Computed values

C<sub>18</sub>H<sub>18</sub>OSi (P2<sub>1</sub>, #4)
functional: r2SCAN+rVV10
mean Bader charge on hydrogen atoms: 0.01 e
mean Bader charge on silicon atoms: 2.88 e
mean Bader charge on carbon atoms: -0.10 e
mean Bader charge on oxygen atoms: -1.17 e